{"compound": "Ir2Co", "space_group": "C2/m", "system": "(100) surface, 9.3 Å film", "method": "r2SCAN+rVV10", "density of states within about 0.2 eV of the Fermi level [states/eV per atom]": 0.999, "spin polarisation near the Fermi level [%]": -16.22, "largest spin moment on one atom [μB]": 2.150}
{"compound": "trigonal Nb3VN4", "space_group": "P3m1", "method": "HSE06 hybrid DFT", "remark": "doubtful: it includes the strain energy of another functional's geometry", "energy of formation [eV/atom]": -0.8}
{"compound": "CdHgMg2SSe3", "space_group": "Cm", "method": "r2SCAN meta-GGA", "calculated band gap [eV]": 1.1}
{"compound": "trigonal Cu3In2", "space_group": "P-3m1", "system": "(0001) surface plane, 16.1 Å thick layer", "method": "DFT-LDA", "density of states within about 0.2 eV of the Fermi level [states/eV per atom]": 0.357}
{"compound": "orthorhombic Y2ZnAl", "space_group": "Amm2", "system": "Zn(Al) (q = 0), 24 atoms per supercell", "method": "DFT (PBEsol)", "density of states within about 0.4 eV of the Fermi level [states/eV per atom]": 1.027}
{"compound": "monoclinic ordered Ba4AgAs0.5P0.5", "space_group": "C2/m", "method": "HSE06 hybrid DFT", "calculated band gap [eV]": 0.0}
{"compound": "tetragonal Ta3B2", "space_group": "P4/mbm", "method": "HSE12s", "density of states within about 0.2 eV of the Fermi level [states/eV per atom]": 0.226}
{"compound": "monoclinic LaScTa2O8", "space_group": "P2", "method": "HSE06 hybrid DFT", "mean distance from La to its 8 nearest neighbours [Å]": 2.524, "mean distance from Sc to its 8 nearest neighbours [Å]": 2.413}
{"compound": "trigonal ordered Hf0.5Ti1.5BiP", "space_group": "P3m1", "method": "MACE-MPA-0 (machine-learned potential)", "elastic constant C44 [GPa]": 98.77, "Poisson's ratio (Hill average)": 0.276, "longitudinal speed of sound in a polycrystal [km/s]": 4.699, "transverse speed of sound in a polycrystal [km/s]": 2.613, "elastic Debye temperature [K]": 322.4}
{"compound": "K4BeP2", "space_group": "R-3m", "system": "(11-20) surface, 11.0 Å film", "method": "r2SCAN+D3(BJ)-ATM", "ionization energy [eV]": 2.7}
{"compound": "tetragonal Fe2PtPd", "space_group": "P4/mmm", "system": "(110) surface plane, 9.5 Å thick layer", "method": "DFT (PBEsol)", "net moment [μB/atom]": 1.7}
{"compound": "orthorhombic CsLiFeS2", "space_group": "Cmme", "method": "r2SCAN+rVV10", "largest spin moment on one atom [μB]": 3.390}
{"compound": "zinc-blende BeSe", "space_group": "F-43m", "system": "Pt(Be), site fraction 1/27", "method": "r2SCAN meta-GGA", "lattice constant a [Å]": 5.190, "mean distance from the doped site to its 4 nearest neighbours [Å]": 2.449, "change in volume per atom [%]": 1.291}
{"compound": "fluorite PaO2", "system": "(111) surface plane, 12.5 Å thick layer", "method": "DFT (PBEsol)", "density of states within about 0.2 eV of the Fermi level [states/eV per atom]": 1.112}
{"compound": "tetragonal SrCu2SiS4", "space_group": "I-42m", "system": "Ge(Si), site fraction 1/4", "method": "r2SCAN meta-GGA", "substitution energy [eV]": 1.1}
{"compound": "tetragonal PtAg3", "space_group": "I4/mmm", "system": "(100) surface plane, 4.0 Å thick layer", "method": "vdW-DF3-opt1", "density of states within about 0.2 eV of the Fermi level [states/eV per atom]": 0.436}
{"compound": "fluorite-type PtIn2", "system": "Ga(In), site fraction 1/16", "method": "r2SCAN meta-GGA", "substitution energy [eV]": 0.2}
{"compound": "rhombohedral Ba2Pt2Al", "space_group": "R-3m", "system": "(10-10) surface plane, 7.5 Å thick layer", "method": "SCAN+rVV10", "remark": "doubtful: it includes the strain energy of another functional's geometry", "surface energy [J/m2]": 0.9}
{"compound": "trigonal ordered Sr0.25Ca0.75Cu", "space_group": "P3m1", "system": "(11-20) surface plane, 4.2 Å thick layer", "method": "HISS", "work function [eV]": 3.0}
{"compound": "trigonal Zr6AuBi2", "space_group": "P31m", "system": "Hf(Zr) (11-fold site), site fraction 1/18", "method": "OFR2", "density of states within about 0.4 eV of the Fermi level [states/eV per atom]": 0.723}
{"compound": "BaPd2AsBi", "space_group": "Fmmm", "method": "DFT (PBEsol)", "remark": "doubtful: it relaxed to a cell whose proportions differ from the given one's by over 8%", "volume [Å³/atom]": 23}
{"compound": "hexagonal Hf4C2AsSe", "space_group": "P-6m2", "system": "(11-20) surface plane, 6.8 Å thick layer", "method": "DFT (PBEsol)", "density of states within about 0.2 eV of the Fermi level [states/eV per atom]": 0.433}
{"compound": "Ti5Cu", "space_group": "Cmmm", "system": "(100) surface, 6.0 Å film", "method": "HSE12", "density of states within about 0.2 eV of the Fermi level [states/eV per atom]": 0.476}
{"compound": "Ti2Br4ICl", "space_group": "Pm", "method": "MS2", "remark": "doubtful: it includes the strain energy of another functional's geometry", "energy of formation [eV/atom]": -1.4}